Relaxed structures from a DFT study of P on Al's site in InAl7N8 (Cm)

They can include metastable forms and reference structures, such as a clean host or a free molecule. Learned potentials proposed many of the starting structures, and made any amorphous part.

A periodic cell (Al27In4N32P, charge -2), relaxed in r2SCAN with forces of up to 0.43 eV/Å left:
64
Lattice="-5.0701 6.3149 5.4776 5.0701 6.3149 -5.4776 -5.1002 6.3149 -5.4806" pbc="T T T"
Al 0.052 11.042 -8.204
P -2.502 12.63 -7.991
N -0.76 9.517 -7.443
Al -2.655 9.529 -7.29
Al -2.655 15.732 -7.29
N -3.003 6.315 -5.474
Al -0.055 6.315 -5.479
In 5.059 6.316 -5.467
N -3.173 9.496 -5.456
In 0.017 9.484 -5.488
N -3.174 15.764 -5.456
Al -5.113 9.494 -5.439
N 2.123 9.459 -5.44
Al -5.113 15.766 -5.439
N -3.075 12.631 -5.126
Al -2.556 7.915 -4.555
N -0.698 7.783 -4.519
Al 2.554 7.8 -4.513
N -5.721 8.027 -4.468
N -5.749 10.935 -4.46
Al -2.564 11.061 -4.473
Al -2.564 14.2 -4.473
N -5.749 14.326 -4.461
N -5.721 17.234 -4.468
N -0.665 11.148 -4.444
N -3.103 4.619 -2.765
N 1.707 4.707 -2.793
N 1.707 7.924 -2.793
N -3.103 8.011 -2.764
Al -0.177 4.766 -2.731
Al -5.018 7.904 -2.727
Al -0.177 7.865 -2.731
Al -5.112 11.018 -2.728
N -3.207 11.003 -2.651
Al -0.017 11.061 -2.711
Al -5.112 14.243 -2.728
N -3.207 14.258 -2.652
N -5.83 9.429 -1.966
N -0.726 12.63 -1.96
N -0.863 6.315 -1.95
Al -2.634 12.631 -1.867
Al -2.494 3.138 -1.79
N -0.592 3.142 -1.798
N -4.912 6.316 -1.764
Al -2.869 6.315 -1.789
Al -2.493 9.493 -1.79
N -0.591 9.489 -1.798
Al -7.605 12.63 -1.825
N -5.696 12.631 -1.841
In 0.041 6.315 -0.054
N -3.21 12.63 -0.065
In -5.054 9.461 -0.011
N -2.948 9.487 0.037
Al -5.055 6.315 0.082
N -3.088 6.316 0.183
Al -7.626 11.03 0.921
Al -2.507 4.722 0.996
N -5.734 7.798 1.033
Al -2.507 7.91 0.996
Al -2.516 11.147 0.965
N -5.768 11.162 0.958
N -3.177 4.729 2.804
Al -5.087 7.885 2.767
N -3.177 7.902 2.804

A periodic cell (Al27In4N32P, charge -1, atomic moments summing to 0.6 μB), relaxed in r2SCAN with forces of up to 0.21 eV/Å left:
64
Lattice="-5.0701 6.3149 5.4776 5.0701 6.3149 -5.4776 -5.1002 6.3149 -5.4806" pbc="T T T"
Al 0.06 11.043 -8.193
P -2.545 12.632 -7.858
N -0.75 9.514 -7.441
Al -2.64 9.515 -7.283
Al -2.64 15.747 -7.282
In -5.094 6.316 -5.462
N -2.987 6.316 -5.468
Al -0.04 6.316 -5.461
N -3.166 9.494 -5.456
In 0.011 9.495 -5.485
N -3.166 15.768 -5.455
Al -5.106 9.481 -5.429
N 2.122 9.465 -5.446
Al -5.107 15.78 -5.429
N -3.025 12.63 -5.349
N -0.675 7.789 -4.507
Al -2.54 7.915 -4.549
Al 2.554 7.852 -4.531
N -5.729 10.934 -4.455
Al -2.549 11.073 -4.511
Al -2.549 14.188 -4.511
N -5.729 14.328 -4.454
N -5.735 8.014 -4.448
N -0.658 11.161 -4.442
N -5.736 17.248 -4.448
N -3.099 4.619 -2.761
N 1.731 4.772 -2.751
N 1.731 7.861 -2.751
N -3.099 8.013 -2.761
Al -0.184 4.769 -2.717
Al -5.01 7.904 -2.715
Al -0.184 7.863 -2.717
Al -5.102 11.022 -2.718
N -3.191 11.035 -2.684
Al -0.009 11.064 -2.707
Al -5.102 14.239 -2.718
N -3.191 14.226 -2.683
N -5.821 9.433 -1.963
N -0.864 6.316 -1.943
N -0.708 12.631 -1.946
Al -2.487 3.128 -1.807
N -0.581 3.141 -1.792
Al -2.861 6.316 -1.785
Al -2.487 9.504 -1.807
N -0.581 9.491 -1.792
Al -7.591 12.631 -1.82
N -5.678 12.631 -1.825
Al -2.607 12.631 -1.842
N -4.92 6.316 -1.75
In 0.016 6.317 -0.044
In -5.06 9.452 -0.007
N -2.949 9.482 0.031
N -3.17 12.631 -0.012
Al -5.018 6.316 0.095
N -3.067 6.316 0.184
Al -7.61 11.032 0.929
Al -2.517 11.095 0.947
Al -2.492 4.726 0.996
N -5.728 7.786 1.036
Al -2.492 7.906 0.996
N -5.746 11.158 0.97
N -3.166 4.724 2.8
Al -5.079 7.883 2.771
N -3.166 7.908 2.8

A periodic cell (Al27In4N32P, charge -1, atomic moments summing to 0.5 μB), relaxed in r2SCAN with forces of up to 0.21 eV/Å left:
64
Lattice="-5.0701 6.3149 5.4776 5.0701 6.3149 -5.4776 -5.1002 6.3149 -5.4806" pbc="T T T"
Al 0 11.073 -8.169
N -0.741 9.484 -7.454
Al -2.676 15.792 -7.358
Al -2.635 9.488 -7.288
P -2.497 12.2 -7.228
N -3.075 12.581 -5.575
N -3.024 6.33 -5.488
Al -0.062 6.341 -5.468
N 1.889 6.341 -5.466
In 5.035 6.334 -5.468
N -3.207 9.482 -5.473
In 0.001 9.505 -5.491
N 2.104 9.512 -5.521
N -3.2 15.792 -5.495
Al -2.567 7.92 -4.56
Al -2.579 14.209 -4.599
N -0.714 7.808 -4.531
Al 2.49 7.937 -4.51
N -5.787 8.021 -4.454
N -5.738 10.952 -4.484
Al -2.563 11.034 -4.548
N -0.682 11.194 -4.471
N -5.742 14.356 -4.477
N -5.812 17.291 -4.421
N 1.709 8.096 -2.855
N -3.144 4.65 -2.798
Al -0.118 7.928 -2.756
N -3.134 8.062 -2.79
N -3.203 14.208 -2.77
N 1.685 4.705 -2.712
Al -0.215 4.784 -2.743
Al -5.047 7.956 -2.733
Al -5.122 11.055 -2.739
N -3.21 11.083 -2.734
Al -0.026 11.094 -2.722
Al -5.109 14.241 -2.742
N -0.879 6.363 -2.014
N -5.836 9.49 -1.984
N -0.733 12.657 -1.959
Al -2.527 3.148 -1.87
N -0.629 3.154 -1.826
N -4.909 6.379 -1.769
Al -2.88 6.361 -1.838
Al -2.515 9.536 -1.831
N -0.63 9.546 -1.792
Al -7.614 12.657 -1.838
N -5.691 12.653 -1.84
Al -2.62 12.653 -1.843
In -0.125 6.345 -0.091
Al -0.054 3.16 0.022
In -5.106 9.464 -0.035
N -2.996 9.502 0.017
Al -0.049 9.518 0.038
Al -4.981 6.332 0.074
N -3.05 6.346 0.149
Al -7.641 11.051 0.901
N -5.772 11.172 0.947
Al -2.514 4.742 0.969
N -5.77 7.776 0.994
Al -2.515 7.937 0.983
Al -2.593 11.091 0.956
Al -5.112 7.9 2.746
N -3.186 4.801 2.764
N -3.193 7.914 2.771

A periodic cell (Al27In4N32P, charge -2), relaxed in r2SCAN with forces of up to 0.18 eV/Å left:
64
Lattice="-5.0701 6.3149 5.4776 5.0701 6.3149 -5.4776 -5.1002 6.3149 -5.4806" pbc="T T T"
In -0.053 12.644 -10.92
Al 0.024 11.028 -8.186
Al -2.658 9.47 -7.35
N -0.741 9.48 -7.445
Al -2.556 15.715 -7.252
P -2.371 13.224 -7.176
N -3.012 6.326 -5.472
Al -0.035 6.314 -5.453
N 1.916 6.304 -5.462
N -3.171 9.488 -5.477
In -0.003 9.503 -5.494
N 2.105 9.466 -5.452
N -3.028 12.691 -5.518
Al -5.123 9.454 -5.42
Al -5.129 15.81 -5.446
N -3.197 15.822 -5.447
Al -2.554 7.914 -4.561
Al -2.54 11.083 -4.591
Al -2.516 14.251 -4.575
N -0.692 7.797 -4.527
Al 2.494 7.87 -4.496
N -5.706 10.94 -4.467
N -0.655 11.189 -4.458
N -5.71 14.326 -4.476
N -5.788 8 -4.391
N -5.767 17.264 -4.437
N 1.671 4.403 -2.918
N -3.122 4.601 -2.768
Al -0.096 4.709 -2.755
N -3.126 8.006 -2.786
N 1.684 8.002 -2.763
N -3.158 11.084 -2.763
Al -0.177 7.869 -2.743
Al -5.059 11.075 -2.737
Al 0.012 11.058 -2.705
Al -5.084 14.237 -2.735
N -3.173 14.209 -2.726
Al -5.067 7.911 -2.643
N -0.849 6.288 -2.006
N -5.725 9.544 -1.958
Al -2.499 9.505 -1.865
N -0.694 12.624 -1.942
Al -2.494 3.121 -1.82
N -0.619 3.102 -1.758
Al -2.855 6.298 -1.82
N -0.606 9.497 -1.814
Al -7.58 12.6 -1.817
N -5.655 12.649 -1.826
Al -2.581 12.639 -1.839
N -4.873 6.279 -1.732
In -0.057 6.311 -0.095
N -2.922 9.443 -0.048
In -5.023 9.481 0.019
Al -4.943 6.328 0.108
N -3.013 6.3 0.172
Al -7.63 11.053 0.936
Al -2.479 4.708 1.011
N -5.7 7.786 1.041
Al -2.484 7.907 0.988
Al -2.562 11.018 0.991
N -5.786 11.172 0.951
N -3.141 4.715 2.804
N -3.146 7.814 2.789
Al -5.053 7.884 2.785

A periodic cell (Al55In8N64P, charge -2), relaxed in r2SCAN:
128
Lattice="-10.1702 -6.3149 -0.003 10.1702 -6.3149 0.003 0.0301 -6.3149 10.9582" pbc="T T T"
N -2.94 -9.526 0.034
Al -0.022 -9.473 0.033
N 1.922 -9.468 0.008
In 5.126 -9.439 0.004
In -10.14 -6.315 0.004
N -8.025 -6.315 -0.003
Al -5.086 -6.315 0.025
N -3.14 -6.315 0.041
In -0.042 -6.315 0.003
N 2.069 -6.316 0
Al 5.019 -6.315 0.014
Al -0.022 -3.156 0.033
N 1.923 -3.162 0.008
In 5.126 -3.191 0.005
N -2.94 -3.103 0.034
Al 2.584 -11.034 0.935
Al -7.586 -7.911 0.933
Al 2.497 -7.892 0.947
Al 2.497 -4.739 0.947
Al -2.504 -11.167 0.972
N -0.618 -10.929 1.009
N -0.673 -8.014 1.018
Al -2.557 -7.925 0.967
N -5.711 -7.792 0.985
N 4.359 -7.772 0.995
Al 7.666 -7.778 0.975
N 4.358 -4.858 0.995
N -5.711 -4.837 0.985
Al -2.556 -4.704 0.967
N -0.673 -4.616 1.018
N -0.619 -1.701 1.009
N -3.342 -11.026 2.688
Al 0.077 -11.044 2.748
N 1.988 -10.936 2.701
N -8.182 -8.009 2.698
Al -10.093 -7.901 2.745
Al 4.969 -7.876 2.747
N 6.829 -7.918 2.692
Al 4.968 -4.754 2.746
Al 5.023 -11.078 2.765
Al -5.147 -7.867 2.762
N -3.208 -7.892 2.777
Al -0.045 -7.928 2.764
N 1.871 -7.901 2.77
N -3.208 -4.739 2.777
Al -0.044 -4.703 2.764
N 1.871 -4.729 2.77
P -2.45 -12.629 3.013
N -0.743 -9.511 3.509
N -5.884 -6.315 3.507
N 4.312 -6.315 3.534
N -0.743 -3.119 3.509
N 0.194 -12.63 3.712
Al 2.242 -12.63 3.668
Al -7.58 -9.487 3.655
N -5.678 -9.48 3.675
Al -2.64 -9.516 3.664
Al 2.59 -9.458 3.658
N 4.492 -9.465 3.678
Al 7.53 -9.429 3.667
Al -2.533 -6.315 3.657
N -0.606 -6.315 3.665
Al 2.439 -6.315 3.667
In -4.997 -12.629 5.445
In 5.033 -12.63 5.45
N -8.055 -9.474 5.487
Al -5.097 -9.496 5.52
N -3.148 -9.485 5.517
In 0.001 -9.486 5.465
N 2.116 -9.471 5.489
N 7.022 -9.46 5.52
In 10.171 -9.459 5.468
Al 5.074 -9.448 5.523
N -2.995 -6.315 5.485
Al -0.038 -6.315 5.518
N 1.905 -6.315 5.513
Al 0.058 -12.63 5.555
N 2.037 -12.629 5.637
N -3.031 -12.629 5.861
Al -7.614 -11.054 6.429
Al 7.62 -11.049 6.426
Al -2.55 -7.896 6.423
Al 2.557 -7.891 6.432
Al -2.52 -14.2 6.499
Al 2.583 -14.221 6.463
N -0.627 -14.103 6.511
N -0.627 -11.156 6.511
Al -2.52 -11.058 6.499
Al 2.583 -11.038 6.463
N -5.753 -10.948 6.492
N 4.459 -10.918 6.499
N -5.712 -8.026 6.496
N 4.417 -7.996 6.495
N -0.665 -7.785 6.49
N -0.665 -4.845 6.49
Al 0.009 -14.198 8.243
N -8.254 -11.073 8.24
Al 0.008 -11.061 8.243
Al 10.17 -11.071 8.235
Al -5.065 -11.031 8.225
Al 5.089 -11.029 8.236
N 7.003 -11.035 8.235
Al -5.081 -7.915 8.233
N -3.168 -7.909 8.232
Al 0 -7.874 8.232
N 1.917 -7.871 8.243
Al 5.105 -7.913 8.227
N -3.16 -14.276 8.325
N 1.92 -14.205 8.263
N 1.92 -11.054 8.263
N -3.16 -10.982 8.325
N -0.697 -12.629 8.997
N -5.778 -9.474 9.008
N 4.392 -9.47 9.011
N -0.698 -6.315 9.005
N -0.554 -15.797 9.146
Al 2.507 -15.791 9.135
Al -7.549 -12.63 9.125
N -5.629 -12.629 9.134
Al -2.593 -12.629 9.127
Al 2.584 -12.63 9.131
N 4.495 -12.63 9.123
Al 7.575 -12.629 9.105
N -0.554 -9.462 9.146
Al 2.507 -9.468 9.135
Al -2.474 -15.815 9.166
Al -2.474 -9.444 9.166
N 6.97 -12.63 10.891

A periodic cell (Al55In8N64P, charge -1, atomic moments summing to 0.6 μB), relaxed in r2SCAN:
128
Lattice="-10.1702 -6.3149 -0.003 10.1702 -6.3149 0.003 0.0301 -6.3149 10.9582" pbc="T T T"
N -2.966 -9.499 0.014
Al -0.031 -9.476 0.035
N 1.914 -9.471 0.01
In -10.15 -6.315 0
N -8.04 -6.315 -0.002
Al -5.1 -6.315 0.021
N -3.152 -6.315 0.029
In -0.035 -6.315 0.004
N 2.074 -6.315 0.002
Al 5.021 -6.315 0.022
Al -0.031 -3.154 0.035
N 1.914 -3.158 0.01
N -2.966 -3.131 0.015
Al -2.52 -11.1 0.93
Al 2.573 -11.038 0.938
Al -7.597 -7.907 0.935
Al 2.495 -7.894 0.947
Al 7.651 -7.845 0.933
Al 2.495 -4.737 0.948
N -0.648 -10.937 1.019
N -0.681 -8.015 1.016
Al -2.562 -7.91 0.961
N -5.723 -7.786 0.987
N 4.366 -7.776 0.997
N 4.366 -4.854 0.996
N -5.723 -4.843 0.987
Al -2.562 -4.72 0.961
N -0.681 -4.615 1.016
N -0.648 -1.693 1.02
N -3.331 -11.091 2.708
N 1.978 -10.941 2.705
N -8.193 -8.004 2.702
N 6.84 -7.853 2.712
Al 5.016 -11.081 2.763
Al 0.071 -11.045 2.755
Al -10.099 -7.9 2.752
Al -5.154 -7.864 2.76
N -3.214 -7.895 2.769
Al -0.048 -7.928 2.761
N 1.868 -7.904 2.768
Al 4.95 -7.872 2.751
Al 4.95 -4.758 2.751
N -3.214 -4.735 2.769
Al -0.048 -4.703 2.761
N 1.868 -4.727 2.768
P -2.497 -12.63 3.093
N -0.749 -9.512 3.51
N -5.888 -6.315 3.508
N 4.302 -6.315 3.535
N -0.749 -3.118 3.51
N 0.165 -12.63 3.723
Al 2.242 -12.63 3.671
Al -7.585 -9.486 3.654
N -5.676 -9.482 3.672
Al -2.637 -9.501 3.664
Al 2.586 -9.458 3.657
N 4.495 -9.462 3.675
Al 7.534 -9.444 3.667
Al -2.536 -6.315 3.656
N -0.61 -6.315 3.661
Al 2.425 -6.315 3.665
In 5.029 -12.63 5.45
In -5.022 -12.63 5.45
N -8.053 -9.473 5.486
Al -5.101 -9.493 5.519
N -3.152 -9.489 5.506
In 0.003 -9.485 5.467
N 2.117 -9.471 5.489
Al 5.069 -9.451 5.521
N 7.018 -9.456 5.509
In 10.173 -9.46 5.47
N -3 -6.315 5.482
Al -0.044 -6.315 5.516
N 1.9 -6.315 5.511
N -2.981 -12.63 5.627
Al 0.084 -12.63 5.564
N 2.044 -12.63 5.636
Al -2.514 -14.187 6.448
Al -7.622 -11.056 6.427
Al -2.514 -11.072 6.448
Al 7.617 -11.05 6.425
Al -2.553 -7.895 6.422
Al 2.548 -7.889 6.431
Al 2.585 -14.223 6.465
N -0.629 -14.097 6.507
N -0.629 -11.163 6.507
N -5.752 -10.953 6.487
Al 2.585 -11.036 6.465
N 4.46 -10.917 6.5
N -5.711 -8.027 6.497
N 4.418 -7.992 6.491
N -0.67 -7.787 6.487
N -0.67 -4.843 6.487
Al 0.006 -14.196 8.243
N -8.261 -11.072 8.237
Al 0.006 -11.063 8.243
Al 10.163 -11.069 8.232
Al -5.08 -11.035 8.222
Al 5.087 -11.029 8.236
N 7 -11.032 8.24
Al -5.083 -7.915 8.233
N -3.171 -7.912 8.237
Al -0.007 -7.876 8.229
N 1.909 -7.872 8.24
Al 5.091 -7.909 8.226
N -3.167 -14.244 8.27
N 1.918 -14.203 8.263
N 1.918 -11.056 8.262
N -3.166 -11.015 8.27
N -0.699 -12.63 9
N -5.785 -9.477 9
N 4.385 -9.468 9.003
N -0.702 -6.315 9.004
Al -2.483 -15.794 9.138
N -0.565 -15.793 9.146
Al 2.497 -15.793 9.133
Al -7.564 -12.629 9.123
N -5.643 -12.629 9.133
Al -2.589 -12.63 9.126
Al 2.585 -12.629 9.132
N 4.506 -12.629 9.133
Al 7.577 -12.63 9.111
Al -2.483 -9.465 9.138
N -0.566 -9.466 9.146
Al 2.496 -9.467 9.133
N 6.999 -12.63 10.937
In 5.125 -15.768 10.955
In 5.125 -9.492 10.955

A periodic cell (Al55In8N64P, charge -2), relaxed in r2SCAN:
128
Lattice="-10.1702 -6.3149 -0.003 10.1702 -6.3149 0.003 0.0301 -6.3149 10.9582" pbc="T T T"
In 0.008 -12.618 0.045
N -2.967 -9.484 0.003
N 1.898 -9.481 0.021
In 5.136 -9.447 0.027
N -8.044 -6.311 0.009
Al -5.089 -6.31 0.03
N -3.144 -6.327 0.009
In -0.038 -6.311 0.002
N 2.067 -6.311 0.001
Al 5.035 -6.321 0.049
N 6.989 -6.323 0.036
N 1.913 -3.152 0.011
In 5.095 -3.168 0.005
Al -0.042 -3.142 0.045
Al -0.049 -9.488 0.071
Al -7.594 -7.906 0.945
Al 2.499 -7.893 0.946
Al 2.495 -4.734 0.947
Al -2.573 -11.077 0.979
Al 2.574 -11.036 0.959
N -0.675 -8.003 1.022
Al -2.559 -7.907 0.982
Al 7.616 -7.929 0.984
N -5.716 -7.78 0.998
N 4.345 -7.777 0.978
N -5.72 -4.842 0.996
N 4.361 -4.845 0.989
Al -2.559 -4.733 0.966
N -0.671 -4.614 1.024
N -0.662 -1.684 1.036
N -0.693 -10.947 1.081
N 6.79 -8.238 2.549
N -3.366 -10.936 2.715
N 1.958 -10.948 2.717
N -8.198 -8.019 2.696
Al 5.039 -7.933 2.719
Al 4.963 -4.749 2.743
Al 5.041 -11.086 2.774
Al 0.028 -11.04 2.832
Al -10.127 -7.918 2.769
Al -5.125 -7.877 2.776
N -3.188 -7.9 2.788
Al -0.005 -7.879 2.758
N 1.893 -7.893 2.761
N -3.195 -4.838 2.771
Al -0.031 -4.707 2.77
N 1.885 -4.733 2.769
N -0.662 -9.411 3.521
N -5.884 -6.328 3.513
N 4.337 -6.34 3.494
N -0.726 -3.15 3.526
Al 7.53 -9.496 3.603
Al 2.463 -6.322 3.648
N 0.222 -12.671 3.748
Al 2.253 -12.643 3.665
Al -7.588 -9.485 3.658
N -5.696 -9.481 3.69
Al -2.556 -9.523 3.704
Al 2.582 -9.464 3.661
N 4.464 -9.495 3.7
Al -2.515 -6.347 3.667
N -0.585 -6.301 3.679
P -2.321 -12.045 3.783
N -2.995 -12.584 5.438
In 5.082 -6.322 5.426
In 0.001 -15.769 5.473
In 5.042 -12.631 5.45
N -8.053 -9.467 5.501
Al -5.093 -9.472 5.519
In 0.015 -9.469 5.481
N 2.125 -9.467 5.508
Al 5.079 -9.462 5.507
N 7.031 -9.468 5.495
N -3.161 -9.422 5.537
N -2.986 -6.303 5.498
Al -0.025 -6.306 5.523
N 1.928 -6.311 5.511
Al 0.147 -12.624 5.583
N 2.077 -12.627 5.656
Al -2.517 -14.189 6.369
Al -7.616 -11.047 6.436
Al -2.479 -11.022 6.358
Al 7.627 -11.044 6.434
Al -2.543 -7.864 6.446
Al 2.557 -7.889 6.438
Al 2.601 -14.224 6.48
N -0.641 -14.073 6.501
N -0.605 -11.166 6.514
N -5.737 -10.95 6.484
Al 2.608 -11.028 6.474
N 4.48 -10.917 6.512
N -5.703 -8.02 6.517
N 4.435 -7.995 6.492
N -0.655 -7.768 6.509
N -0.656 -4.839 6.506
N -3.156 -14.214 8.205
Al 0.004 -14.194 8.247
N -8.252 -11.068 8.246
Al 0.026 -11.057 8.249
Al -5.063 -11.029 8.22
N -3.148 -11.034 8.195
Al 5.101 -11.029 8.247
Al 0.007 -7.863 8.247
N 1.925 -7.863 8.248
Al 5.098 -7.902 8.225
N 1.92 -14.205 8.273
Al 5.101 -14.229 8.255
N 1.937 -11.053 8.271
Al 10.169 -11.065 8.251
N 7.012 -11.03 8.258
N -3.157 -7.898 8.257
N -0.69 -12.623 8.996
N -5.771 -9.48 9.015
N 4.398 -9.459 9.004
N -0.689 -6.307 9.032
Al -2.482 -15.777 9.129
Al -7.557 -12.622 9.139
N -5.633 -12.624 9.135
Al -2.579 -12.619 9.106
Al 2.598 -12.628 9.143
N 4.52 -12.626 9.147
Al -2.466 -9.484 9.098
N -0.545 -9.463 9.139
Al 2.505 -9.461 9.142
N -0.567 -15.787 9.159
Al 2.508 -15.793 9.153
Al 7.589 -12.626 9.159
N -2.904 -9.505 10.897

A periodic cell (Al55In8N64P, charge -1, atomic moments summing to 0.6 μB), relaxed in r2SCAN:
128
Lattice="-10.1702 -6.3149 -0.003 10.1702 -6.3149 0.003 0.0301 -6.3149 10.9582" pbc="T T T"
In 0.004 -12.634 0.03
In -5.062 -9.49 0.007
Al -0.042 -9.481 0.041
N 1.911 -9.471 0.007
N -8.051 -6.317 0.004
Al -5.102 -6.319 0.022
N -3.155 -6.309 0.006
In -0.031 -6.312 0
N 2.076 -6.315 0.002
Al 5.031 -6.308 0.045
N 6.987 -6.314 0.041
N 1.896 -3.151 0.018
N -2.977 -3.148 0.009
Al -0.051 -3.142 0.061
Al 2.57 -11.037 0.937
Al -7.603 -7.905 0.947
Al 2.5 -7.894 0.947
Al 2.501 -4.733 0.949
Al -2.553 -11.026 0.977
N -0.664 -10.942 1.033
N -0.676 -8.009 1.018
Al -2.561 -7.895 0.958
Al 7.604 -7.877 0.967
N -5.728 -7.784 0.991
N 4.375 -7.783 0.998
N -5.725 -4.85 0.988
N 4.359 -4.848 0.99
Al -2.565 -4.734 0.965
N -0.686 -4.62 1.021
N -0.696 -1.677 1.07
N -3.321 -10.851 2.626
N 1.984 -10.922 2.695
N -8.213 -7.997 2.709
Al 5.042 -4.716 2.728
Al 0.041 -14.206 2.806
Al 5.017 -11.08 2.766
Al 0.067 -11.01 2.76
N 6.829 -7.953 2.785
Al -5.141 -7.86 2.763
Al -0.033 -7.914 2.763
N 1.884 -7.893 2.766
Al 4.95 -7.879 2.755
N -3.205 -7.831 2.763
N -3.212 -4.754 2.77
Al -0.026 -4.722 2.76
N 1.877 -4.725 2.763
N -0.722 -9.476 3.52
N -5.891 -6.31 3.509
N 4.325 -6.292 3.5
N -0.715 -3.168 3.523
Al -2.629 -9.468 3.609
Al 2.446 -6.303 3.647
P -2.413 -13.084 3.737
N 0.208 -12.582 3.728
Al 2.251 -12.615 3.659
Al -7.583 -9.48 3.651
N -5.692 -9.462 3.682
Al 2.583 -9.454 3.659
N 4.484 -9.466 3.686
Al 7.569 -9.505 3.682
Al -2.523 -6.31 3.66
N -0.595 -6.315 3.672
N -3.008 -12.709 5.389
In 5.035 -12.633 5.446
In 5.045 -6.312 5.439
N -8.049 -9.474 5.495
Al -5.094 -9.482 5.5
N -3.144 -9.491 5.488
In 0.001 -9.491 5.472
N 2.117 -9.479 5.498
Al 5.069 -9.473 5.52
N 7.018 -9.503 5.52
N -2.993 -6.329 5.49
Al -0.032 -6.323 5.519
N 1.922 -6.318 5.509
In 0.013 -3.16 5.478
Al 0.141 -12.633 5.568
N 2.068 -12.633 5.644
Al -2.502 -14.249 6.411
Al -7.625 -11.052 6.433
Al -2.523 -11.076 6.371
Al 7.623 -11.082 6.446
Al -2.548 -7.905 6.428
Al 2.542 -7.9 6.438
Al 2.603 -14.229 6.469
N -0.632 -14.088 6.497
N -0.653 -11.192 6.491
Al 2.596 -11.038 6.474
N -5.742 -10.945 6.485
N 4.467 -10.926 6.512
N -5.696 -8.029 6.503
N 4.425 -8.002 6.488
N -0.663 -7.793 6.499
N -0.663 -4.857 6.501
N -3.165 -14.227 8.21
Al 0.013 -14.198 8.24
N -8.257 -11.077 8.241
N -3.165 -11.052 8.2
Al -0.004 -11.068 8.239
Al 10.166 -11.079 8.245
Al -5.084 -11.042 8.22
Al 5.093 -11.034 8.249
Al -5.076 -7.916 8.24
Al -0.01 -7.88 8.242
N 1.908 -7.877 8.245
Al 5.085 -7.916 8.227
N 1.925 -14.204 8.261
N 1.912 -11.057 8.264
N 7.005 -11.045 8.257
N -3.165 -7.918 8.25
N -0.698 -12.636 8.996
N -5.781 -9.484 8.995
N 4.385 -9.469 9.009
N -0.699 -6.322 9.024
Al -2.478 -15.786 9.115
N -0.56 -15.793 9.137
Al 2.496 -15.795 9.135
Al -7.57 -12.635 9.133
N -5.645 -12.634 9.13
Al -2.584 -12.638 9.112
Al 2.592 -12.63 9.138
N 4.516 -12.634 9.146
Al -2.489 -9.483 9.125
Al 2.493 -9.469 9.145
Al 7.581 -12.637 9.153
N -0.574 -9.475 9.154
N -2.926 -15.77 10.923
In 5.112 -15.778 10.954

A periodic cell (Al27In4N32P, charge -1, atomic moments summing to 0.6 μB), relaxed in r2SCAN with forces of up to 0.20 eV/Å left:
64
Lattice="-5.0701 6.3149 5.4776 5.0701 6.3149 -5.4776 -5.1002 6.3149 -5.4806" pbc="T T T"
Al -0.05 11.005 -8.202
N -0.728 9.461 -7.429
Al -2.646 15.763 -7.374
Al -2.63 9.478 -7.336
N -0.496 12.6 -7.186
P -2.233 12.99 -6.984
N 2.155 9.551 -5.601
Al -0.054 6.325 -5.467
N 1.904 6.335 -5.492
In 0.06 9.435 -5.463
N -3.197 9.472 -5.474
N -3.194 15.799 -5.48
N -2.904 12.585 -5.403
Al -2.612 7.887 -4.574
Al 2.499 7.967 -4.604
N -0.779 7.77 -4.546
N -5.777 8.007 -4.468
N -5.725 10.971 -4.504
Al -2.511 10.981 -4.511
N -0.635 11.132 -4.46
N -5.731 14.308 -4.498
Al -2.512 14.251 -4.548
N -5.776 17.262 -4.462
N 1.602 8.382 -3.106
N 1.822 4.58 -2.828
N -3.203 4.75 -2.769
Al -0.001 4.758 -2.772
Al -0.101 7.952 -2.815
Al -5.107 11.056 -2.753
N -3.183 14.242 -2.757
Al -5.107 7.942 -2.73
N -3.207 7.915 -2.737
N -3.197 11.04 -2.736
Al 0.021 11.049 -2.715
Al -5.099 14.233 -2.746
N -0.709 6.342 -2.014
N -5.8 9.499 -1.991
N -0.722 12.636 -1.99
Al -2.494 3.192 -1.907
Al -2.597 6.323 -1.854
Al -2.609 12.642 -1.862
N -0.593 3.162 -1.848
Al -2.535 9.487 -1.832
N -0.656 9.51 -1.801
Al -7.583 12.65 -1.843
N -5.66 12.643 -1.843
In 0.053 6.323 -0.085
Al -0.046 3.168 0.006
N -3.104 6.329 0.016
In -5.078 9.487 -0.028
N -2.976 9.467 -0.021
Al -0.043 9.484 0.016
N -8.109 12.634 -0.033
In -0.041 12.628 -0.025
Al -5.008 6.301 0.126
Al -2.508 4.74 0.945
Al -2.514 7.911 0.945
Al -7.649 11.073 0.9
N -5.707 7.792 1.013
Al -2.563 11.057 0.955
N -5.778 11.17 0.969
N -3.156 7.866 2.748
N -3.142 4.827 2.753
Al -5.064 7.892 2.756
